Computed values

rhombohedral TlAg₂NaCl₆ [R3]; GGA-PBEsol; ΔE_f: -0.84 eV per atom